Computed values

rev-vdW-DF2 run on RuCl adsorbate on Ru/Si-terminated RuSi(110) in the CsCl structure finished: shortest Ru–Si bond length between adsorbate and surface = 2.27 Å, shortest bond from adsorbate Ru to surface Ru = 2.56 Å, intra-adsorbate Ru–Cl bond length = 2.21 Å